First-principles data

Within r2SCAN+rVV10, one Cd atom on a substrate-free 1T-SnS2 single layer with an isolated S vacancy in the upper atomic plane of S (remark: not checked against measurements; may not be converged; a lower state that displaces an atom of the sheet isn't counted) is found to have an energy barrier for passing through the monolayer from its lowest-energy site of 1.47 eV.

Sc adatom on free-standing 1L 1H-MoSe2 with one top-face Se atom exchanged for O was studied in rev-vdW-DF2 on r2SCAN+rVV10 geometries (remark: not checked against measurements), where its energy barrier for passing through the monolayer from its lowest-energy site equals 2.76 eV.

single Hf atom on S-deficient freestanding monolayer 1T-TiS2, with a closest pair of S atoms removed from the top and bottom surfaces was studied in HSE06+rVV10 on r2SCAN+rVV10 geometries (remark: not checked against measurements; the empty opening is metastable; at its deepest site the atom has taken the place of one Ti, which it pushed off; a lower state that displaces an atom of the sheet isn't counted), where its energy barrier for passing through the monolayer from its lowest-energy site equals 1.54 eV.

Within rev-vdW-DF2 on r2SCAN+rVV10 geometries, single Cd atom on freestanding monolayer 1H-MoTe2 with a V_Mo defect (remark: not checked against measurements; assumes that the spin changes freely) is found to have an energy barrier for passing through the monolayer from its lowest-energy site of 1.12 eV.